DFT results

Compound & Case & Functional & Remark & Surface energy [J m-2] \\
\hline
Na3As-type Na$_3$P & (0001) surface plane, 8.8 Å film & PBE+D3(BJ) & doubtful: it includes the strain energy of another functional's geometry & 0.51 \\